{"compound": "monoclinic ordered Hg0.5Zn0.5S", "space_group": "Cm, monoclinic", "method": "DFT-r2SCAN", "c_v at 298 K [kJ/(kg K)]": 0.279}